Calculated properties

HfZr2GeSi2N8 in Pm by PBE0@PBE -> computed band-gap energy 4.09 eV
Sn2SbCl in R-3m, (11-20) slab, t_film = 4.5 Å by GGA-PBE -> electron affinity χ 3.91 eV
strontium nitride chloride (Sr2NCl) in R-3m, substitutional carbon impurity at the nitrogen site, 1 of 7 replaced by TPSS -> total spin magnetic moment of the cell 1 Bohr magnetons, largest local spin magnetic moment μ_spin 0.357 Bohr magnetons
Ba3CaH8 in Pm-3m, neutral hydrogen vacancy, relative to the pure elements, supercell of 48 atoms by r²SCAN (remark: doubtful: it includes the strain energy of another functional's geometry) -> ΔEf 0.34 eV